First-principles data

At the r²SCAN molecular dynamics level, the recoil ejection of HfS from the surface of monoclinic HfO<sub>2</sub> (-111) surface, originally unterminated, in which S replaces O at 5.3 per square nanometre (single trajectory, E<sub>recoil</sub> = 19.02 eV, HfS with its bridging ligands kicked collectively along the outward normal, 3 Hf–O + 2 Hf–S + 1 S–Hf bonds to the surface, Hf depth 1.44 Å below the top atom, cell area 1.31 nm², 0 K, leaving fragment = kicked atoms + ligands still attached − any lost) (remark: may be off, as the trajectory didn't conserve energy well) shows a drag-back force on the escaping fragment at 111.06 fs of 3.71 eV/Å, a drag-back force on the escaping fragment at 135.06 fs of 3.90 eV/Å, a drag-back force on the escaping fragment at 168.06 fs of 3.39 eV/Å, a drag-back force on the escaping fragment at 216.06 fs of 0.27 eV/Å, a drag-back force on the escaping fragment at 274.77 fs of 0.90 eV/Å and a drag-back force on the escaping fragment at 334.42 fs of 1.34 eV/Å. According to rev-vdW-DF2, the band of the symmetric C-H stretch of CH3 bonded to N (2 modes per cell) at the reacting site before the step O-H* + (O)2Hf(C5H5)(NMe2)* → (O)3Hf(C5H5)* + HNMe2 (earlier: HfCp(NMe2)3 binds at O-H and loses NMe2 as HNMe2, then the grafted group loses NMe2 as HNMe2 to another O-H) on a-SiO<sub>2</sub> (4.1 OH/nm²) (supercell cross-section 1.5 nm²) (remark: not checked against measurements; one small patch, and a learned potential made the glass) has an IR intensity per cell with the field normal to the surface of 1.3 km/mol. According to r²SCAN, an O atom (bonded to 3 In and 1 Ga; 3.74 Å from the defect) at an O vacancy (charge 0; the missing O was bonded to 3 In and 1 Ga; nearest metals Ga at 1.6 Å, In at 2.1 Å, In at 2.6 Å, In at 2.6 Å and Ga at 3.6 Å) in indium gallium oxide (amorphous, 1 In per 1 Ga) (remark: such values missed their lab check; a learned potential made the glass) has a ¹⁷O NMR quadrupolar coupling parameter C_Q of -1.62 MHz and an asymmetry parameter of the nuclear quadrupole interaction of 0.66. At the binary-encounter-Bethe (BEB) theory on G0W0 levels//ωB97X-D3(BJ) level, gaseous Ru(CO)2(PMe3) (name: dicarbonyl(trimethylphosphine)ruthenium) (remark: not checked against measurements) shows an electron-impact ionization rate constant (Maxwellian EEDF, T<sub>e</sub> = 2 eV) of 2.3e-15 m³/s, an electron-impact ionization rate constant (Maxwellian EEDF, T<sub>e</sub> = 3 eV) of 1.1e-14 m³/s, an electron-impact ionization rate constant (Maxwellian EEDF, T<sub>e</sub> = 5 eV) of 5.1e-14 m³/s and an electron-impact ionization rate constant (Maxwellian EEDF, T<sub>e</sub> = 10 eV) of 2.2e-13 m³/s. At the LAK on r²SCAN geometries level, α-Ga<sub>2</sub>O<sub>3</sub>:Ta (R-3c) with Ta_Ga on 3.12% of Ga sites, 1.3×10²¹ cm⁻³ (periodic charge-neutral dopants, lattice of the undoped crystal from r2SCAN, site point group 1, no spin-orbit coupling) (remark: the same calculation in HSE06 missed its lab check; another form is close in energy, and other methods may prefer it) shows an optical effective mass m*<sub>opt</sub> from rigidly filling the undoped host's conduction band with as many electrons of 0.438 m₀ and an unscreened intraband plasma energy ħω_p of the dopant-free host with the Fermi level rigidly shifted to the same electron density of 2.02 eV. According to r²SCAN+rVV10, Mn_3/1T-PtSe<sub>2</sub> (monolayer) (lowest-energy isomer identified, without surface reaction) (remark: this method missed its lab check; rests on an intact structure that is metastable against reacting with the surface; a lower structure may have been missed; the flat form may be barely stable, or a saddle; the flat form isn't level) has an average adatom–adatom binding energy per atom of the cluster, isolated-adatom reference (positive = attractive) of 0.04 eV, a detachment energy of one atom to an isolated adatom of -0.82 eV and a binding energy per atom relative to free atoms (positive = bound) of 1.74 eV. According to HSE06 ΔSCF, an O atom (bonded to 1 H at 0.97 Å, 2 In at 2.14 to 2.20 Å and 1 Zn at 2.21 Å; bonded to the added H; 0.6 Å into the amorphous InGaZnO4 from the interface) at a Ga vacancy with added H (charge -2; 1.1 Å into the amorphous InGaZnO4 from the interface) in a stack of a-SiO<sub>2</sub> on a-InGaZnO<sub>4</sub> (model 2) (remark: atoms' shifts narrowly missed their lab check; one small model of the interface; includes a wider rearrangement of the stack; atoms move off their sites) has an O 1s binding energy shift relative to the average inside the defect-free amorphous InGaZnO<sub>4</sub> of 0.91 eV. At the LAK on r²SCAN geometries level, a Ga atom (with a share of the trapped electrons; neighbours O at 1.91, 1.96 and 1.99 Å; nearest metal Zn at 2.46 Å; 1.59 Å from the defect) at an O vacancy (charge 0; the missing O was bonded to 2 Ga and 1 Zn; nearest metals Ga at 1.6 Å, Zn at 1.8 Å, Ga at 2.3 Å, Ga at 2.5 Å and Zn at 3.4 Å) in gallium zinc oxide (amorphous, 2 Ga per 1 Zn) (remark: such values missed their lab check; a learned potential made the glass) shows a NQCC C_Q for Ga-71 of -21.8 MHz and an asymmetry parameter of the nuclear quadrupole interaction of 0.50. According to r²SCAN on HSE06 geometries, P on Si's site next to Ti on Si's site in 4H-SiC in P63mc (4H polytype, charge 0, spin 1/2, on the quasi-cubic site of Si and the quasi-cubic site of Si, about C1 symmetry, nucleus: C with 3 Si at 1.84 to 1.85 Å and 1 Ti at 2.11 Å, 2.11 Å from the atom with the most spin) (remark: in a test radical the isotropic part was over 25% off the all-electron value) has an A<sub>iso</sub>(¹³C) of -11.4 MHz and a ¹³C anisotropic hyperfine parameter b (A∥ = a + 2b) of -0.74 MHz. According to r²SCAN, an H atom (neighbours Zn at 1.68 Å (which has 3 O), Zn at 1.70 Å (3 O); nearest O at 2.52 and 2.62 Å) at an O vacancy with one H 3.4 Å away (charge 0; as H on metal; the missing O was bonded to 1 Ga and 3 Zn; the metals nearest to the vacant site are Ga at 1.6 Å, Zn at 1.9 Å, Zn at 2.4 Å, Zn at 2.5 Å and Zn at 3.3 Å) in gallium zinc oxide (amorphous, 1 Ga per 5 Zn) (remark: a learned potential made the glass; the structure isn't a minimum in HSE06; this form is never the stable one in HSE06) has a s-orbital spin population in the atom's PAW sphere of 0.001 electrons. According to r²SCAN+rVV10, the polar Pca2₁ phase of Hf<sub>0.75</sub>Zr<sub>0.25</sub>O<sub>2</sub> with 6.25 cat.% La and compensating vacancies on 1.56% of O sites (mechanically free, single SQS configuration Hf<sub>23</sub>Zr<sub>7</sub>La<sub>2</sub>O<sub>63</sub>, uniform polarization flip, spacer layers turn polar and polar layers turn into spacers) has a transition-state volume per cation of 34.08 Å^3 and a computed band-gap energy (at the transition state) of 4.32 eV. According to HSE06 ΔSCF on r²SCAN+rVV10 geometries, a Si atom (bonded to N and 3 C) of intact adsorbed trimethyl(pyrrolidino)silane on hydroxylated anatase TiO2(001), with 4.7 terminal OH per nm² (coverage 0.78 per nm²) (remark: not checked against measurements; the real surface's full reconstruction is left out; at best metastable, as a reacted form is lower) has a core-level Si 2p3/2 binding-energy shift (relative to Si bonded to N and 3 C in gaseous SiMe3(NC4H8)) of 0.22 eV. According to PBEsol ΔSCF on r²SCAN+rVV10 geometries, a surface Ir atom (bonded to 9 Ir, and to N of the adsorbate; 1.2 Å below the adsorbate-free surface's top heavy atom) beside intact adsorbed NH on Ir(111)-(2×2) with 0.25 ML of O in fcc sites (areal coverage of 0.98 per square nanometer) has an Ir 4f7/2 BE (vs. E<sub>F</sub>, one-point calibration to experiment) of 60.51 eV and an Ir 4f7/2 BE shift from the substrate signal of -0.30 eV. At the ωB97M-V/C-PCM//B3LYP-D4 level, aqueous-phase Si-N cleavage by HF + H<sub>3</sub>PO<sub>4</sub> in Si(NH<sub>2</sub>)<sub>2</sub>(OH)-N(SiH<sub>3</sub>)<sub>2</sub> (SiN cluster model) (with 3 extra water molecules treated explicitly, 1 mol L⁻¹ preassembled etchant, via an associative pathway) (remark: this method missed its lab check) shows a G(reactant complex) − G(separated reactants) at 25 °C of 15.9 kJ mol⁻¹, a free energy of intermediate 1 (adduct) at 25 °C with respect to the separated reactants of -18.0 kJ mol⁻¹, a Gibbs free energy of TS2 (2 H transfers) relative to the separated reactants at 25 °C of 7.1 kJ mol⁻¹, a ΔG(IM2) relative to isolated reactants (adduct, T = 25 °C) of -51.9 kJ mol⁻¹, a ΔG of TS3 vs. separated reactants (Si-F bond forming, 2 H transfers, 25 °C) of 6.5 kJ mol⁻¹ and a Gibbs free energy of the third intermediate (adduct) relative to the separated reactants at 25 °C of -85.5 kJ mol⁻¹. At the HSE06 ΔSCF on r²SCAN+rVV10 geometries level, a C atom (bonded to H and 2 C, and to Al of the surface) of intact adsorbed MgCp2 on F-terminated amorphous Al<sub>2</sub>O<sub>3</sub> (7.2 F nm⁻²) (areal coverage of 0.90 per square nanometer) (remark: not checked against measurements; one small patch, and a learned potential made the glass; the surface is metastable, as it has a lower form; partly dissociated, with a bond stretched by over 18%; a bond of the surface opens) shows a C 1s binding energy minus that of C bonded to H, 2 C and Mg in gaseous MgCp2 of 0.93 eV. According to HSE06-D3(BJ)//r²SCAN+rVV10, the etch step CH3F(g) → CH3 (on 1 As) + F (on 1 In) (CH3F breaking its C-F bond) on bare InAs(110) (1.57 nm² cell) (remark: not checked against measurements) has an E<sub>a</sub> (from the adsorbed state) of 0.85 eV, a transition-state energy relative to the separated reactants of 0.45 eV and a reverse activation energy of 1.63 eV. According to HSE06 on r²SCAN geometries, an In atom (neighbours O at 2.05, 2.14 and 2.16 Å; H at 1.91 Å; nearest metal Zn at 2.81 Å; 1.48 Å from the defect) at an O vacancy holding one H (charge 0; as H on metal; the missing O was bonded to 1 In, 1 Ga and 1 Zn; nearest metals In at 1.5 Å, Ga at 1.8 Å, Zn at 2.2 Å, Zn at 3.4 Å and Zn at 3.5 Å) in amorphous InGaZnO4 of low density (5.24 g/cm³) (remark: a learned potential made the glass; this form is never the stable one in HSE06) has a s-orbital spin population in the atom's PAW sphere of 0.029 electrons, a p-projected spin density integrated over the atomic PAW sphere of 0.038 electrons and an on-site d spin population (PAW sphere) of 0.016 electrons. At the r²SCAN+rVV10 level, an O dangling bond (backed by one Si) near the interface of amorphous SiO<sub>2</sub> on monolayer MoS<sub>2</sub> (at a depth of 0.8 Å in amorphous SiO<sub>2</sub> from interface 2) (remark: one site in one model; shallow levels aren't counted; includes a wider rearrangement of the stack) shows a stable charge state with the Fermi level at the VBM of monolayer MoS<sub>2</sub> of 1 e and a charge state with the lowest formation energy for E<sub>F</sub> at the CBM of ML MoS<sub>2</sub> of -1 e. At the HSE06 on r²SCAN geometries level, a Ga atom (with a share of the trapped electrons; neighbours O at 1.86, 1.90 and 1.95 Å; nearest metal Zn at 2.40 Å; 4.0 Å from the defect) at interstitial H (charge -1; as a hydroxyl; nearest metals Zn at 2.4 Å, Ga at 2.4 Å, Zn at 2.4 Å, Zn at 2.6 Å and Ga at 3.2 Å) in amorphous Ga-Zn oxide (Ga:Zn = 1:1) (remark: such values missed their lab check; a learned potential made the glass; metals trap two of the electrons; includes a lasting rearrangement of the glass) shows a NQCC C_Q for Ga-71 of -25.1 MHz and an asymmetry parameter of the nuclear quadrupole interaction of 0.62. According to r²SCAN, an O vacancy near the interface of SiO2 on relaxed Si0.25Ge0.75(001) (1.4 Å into the amorphous SiO2 from interface 1, total charge 0, reaction: Si-Si + H2 → Si-H + H-Si) (remark: one path at one site in one model; the reactants have a lower arrangement; the products have a lower arrangement; only H's modes are counted; not checked against measurements) has a ΔE<sub>ZPE</sub>‡ (forward, H) of 0.018 eV, a ZPE(TS) − ZPE(initial state), D isotope of 0.012 eV, a zero-point shift of the backward barrier, protium of -0.100 eV, a ΔZPE‡_rev (D) of -0.071 eV, a ZPE correction to ΔE<sub>rxn</sub> with ordinary hydrogen (protium) of 0.117 eV and a difference in zero-point energy between products and reactants, with deuterium of 0.083 eV. According to rev-vdW-DF2//r²SCAN+rVV10, the etch step *PH2 + *PH → *P + PH3(g) (PH3 forming from PH2 and a neighbouring PH; once the site has reacted with 3 HCl) on pristine GaP(110) (supercell cross-section 1.25 nm²) (remark: not checked against measurements; a better way to the gas may need less; the product's form varies between like surfaces) has a desorption energy of the gas-phase product of 0.87 eV. According to harmonic transition-state theory on RPBE//rev-vdW-DF2, the reaction TiBr4* + H* → TiBr3* + HBr* on Al-terminated γ-TiAl(110) precovered with 8.8 H per nm² (cell cross-section 1.37 nm^2) (remark: the layer rearranges into a higher form than its reference, and a lower one may exist; the path's real top is probably higher; only an estimate, as no saddle converged; may be too fast, as any rise to the separated fragments isn't counted) has a log10 of the site-normalized forward rate constant in s⁻¹ at unit coverages, 200 °C of -11.4, a log10 of the site-normalized forward rate constant in s⁻¹ at unit coverages, 300 °C of -7.0 and a log10 of the site-normalized forward rate constant in s⁻¹ at unit coverages, 400 °C of -3.8. At the PBE0-D3(BJ)/SMD//B3LYP-D4 level, Sn-O bond breaking by HF<sub>2</sub>⁻(aq) in SnO<sub>2</sub> modeled as a Sn(OH)<sub>2</sub>F-OSn(OH)<sub>3</sub> cluster (+3 explicit H₂O, c(etchant) = 1 mol/L, metal first coordinates the entering group, alternative to the most favorable path found) (remark: this method missed its lab check; the metal has fewer neighbors than in many solids, so may react far more easily than its film; the metal may hold too few waters; ωB97M-V's barriers on metals are below measured ones; forms with a further bridge, which can be much lower, were left out) shows a Gibbs energy of activation at 25 °C taken as the largest increase from the reactants or any preceding minimum of 76.2 kJ mol⁻¹. At the r²SCAN+rVV10 level, one N2 molecule in non-crystalline Y<sub>2</sub>O<sub>3</sub> (most stable site in a single supercell, center 1.99 Å from the nearest unperturbed host atom, shortest guest–host distance d(N–Y) = 2.56 Å) (remark: not checked against measurements; a learned potential made the glass; bonds of the glass change) shows a ΔE<sub>sol</sub> (free gas → dissolved state, negative if exothermic) of 0.09 eV and a solution-energy zero-point correction ΔE<sub>ZPE</sub> of 0.06 eV.